First-principles data

According to HSE06 hybrid DFT, a complex of substitutional Au and O in an interstitial position (Au(Si)–O(i)) in Si (charge 0, spin 1/2, about Cs symmetry, nucleus: Si with 3 Si at 2.33 to 2.40 Å and 1 Au at 2.37 Å, 4.11 Å from the atom with the most spin) (remark: the isotropic part lacks core polarization) has an isotropic ²⁹Si hyperfine parameter A_iso of 15.4 MHz and a ²⁹Si anisotropic HFCC A_aniso (A∥ = A_iso + 2A_aniso) of 0.52 MHz.